- Cd2TlPN4 (Pmn21, #31): PET-OMat-S (machine-learned potential) Hill-averaged shear modulus GH 51.70 GPa, aggregate Young's modulus Y (VRH) 135.0 GPa, isotropic Poisson ratio (VRH) 0.306, longitudinal sound velocity vl (polycrystalline) 4.979 km s⁻¹, polycrystalline shear wave velocity 2.633 km s⁻¹, elastic Debye temperature θD 360.4 K
- CaSr3S4 (P4/mmm, #123): LDA C13 19.99 GPa, C33 141.2 GPa, C44 28.23 GPa, isotropic Poisson ratio (VRH) 0.237, longitudinal sound velocity vl (polycrystalline) 5.551 km s⁻¹, polycrystalline shear wave velocity 3.260 km s⁻¹